- bare Ir(111), O atom (bonded to H and Si, and to Ir of the surface) of intact adsorbed SiMe3(OH), coverage 0.98 per nm²: RPBE ΔSCF on r2SCAN+rVV10 geometries (remark: not checked against measurements) core-level O 1s binding-energy shift (relative to O bonded to H and Si in gaseous SiMe3(OH), after adding the adsorbate-free surface's work function) -0.55 eV
- 4H-silicon carbide, Cl<sub>C</sub> defect, 4H polytype, charge +1, on the C site with 4 Si at 1.88 to 1.90 Å, atom: Si with 3 C at 1.84 to 1.85 Å and 3 Si at 2.48 to 2.50 Å, 2.6 Å from the defect: HSE06 ΔSCF on r2SCAN geometries (remark: such values missed their lab check; the ground state's spin is unsure; the frozen core may make Si's shifts 10 to 20% too large) ΔE<sub>B</sub>(Si 2p) relative to the same site in the perfect lattice -0.95 eV, Si 2p XPS chemical shift vs. the mean of all silicon sites in the defect-free crystal -0.97 eV